Formula, Symmetry, System, Theory, Remark, Result
orthorhombic MgRh2Si(0 0 1) slab, Cmcm, d_slab = 14.0 Å, DFT-r2SCAN, -, theoretical energy gap 0.0 eV
rhombohedral Hf2Te3(11-20) slab, R-3, d_slab = 10.3 Å, DFT-HSE06, -, density of states N(E) averaged over approximately EF ± 0.2 eV 0.309 states/eV per atom
monoclinic Ir2BiSbSe2, P21, -, DFT-PBEsol, -, heat of formation -0.4 eV atom⁻¹
ScIrO4, P21/c, "Pd substituting for Ir, 1 in 8", DFT-HSE06, doubtful: it includes the strain energy of another functional's geometry, substitution energy 1.6 eV
monoclinic Cd4FeOTe2Se2, C2, -, DFT-r2SCAN, -, maximum local spin moment 3.405 μ_B; ΔH_mix relative to Cd4FeOSe4 (I-4) and Cd4FeOTe4 (I-4) 7.609 meV atom⁻¹
tetragonal Pt2AuCu5, I4/mmm, "cobalt substitutional on copper (next to 8 Cu and 4 Pt), sublattice concentration 1/20", DFT-r2SCAN, -, total spin magnetic moment of the cell 2.246 μ_B; maximum local spin moment 2.123 μ_B
monoclinic NaAuSe2(0 1 0) slab, P21/c, d_slab = 8.4 Å, DFT-HSE06, -, surface energy 0.6 J/m2
trigonal Ga2Al6N7P, P3m1, "neutral vacant nitrogen site (site 6 of 7), supercell size: 48 atoms", DFT-PBEsol, -, density of states N(E) averaged over approximately EF ± 0.4 eV 0.124 states/eV per atom